{"formula": "freestanding (100)-oriented nonpolar Pbcn ZrO2 thin film with a thickness of 6 cation layers", "case": "indexing cell 5.0 × 5.6 × 5.2 Å, biaxial strain: +3%, adsorbates: none", "xc": "r2SCAN+rVV10", "remark": "not checked against measurements", "tension-positive in-plane stress of the strain-matched bulk in the direction of the 5.34 Å cell edge [GPa]": 4.26, "in-plane normal stress of the equally strained bulk transverse to the 5.34 Å lattice vector (positive in tension) [GPa]": 1.57, "magnitude of the in-plane shear stress along the 5.34 Å cell edge in the bulk crystal at the same strain [GPa]": 0.00}
{"formula": "slab model of the monoclinic HfO2 (100) surface (P21/c, free-standing, 6 cation layers)", "case": "ε_∥ = +3% (biaxial), no surface passivation", "xc": "r2SCAN+rVV10", "remark": "not checked against measurements", "tension-positive in-plane stress of the strain-matched bulk in the direction of the 5.34 Å cell edge [GPa]": 12.88, "in-plane normal stress of the equally strained bulk transverse to the 5.34 Å lattice vector (positive in tension) [GPa]": 10.70, "magnitude of the in-plane shear stress along the 5.34 Å cell edge in the bulk crystal at the same strain [GPa]": 0.01, "surface stress along the 5.34 Å cell edge (tensile positive) [N/m]": -0.77, "surface stress ⊥ 5.34 Å cell edge (+ tensile, − compressive) [N/m]": -0.11, "absolute shear surface stress along the 5.34 Å lattice vector [N/m]": 0.00}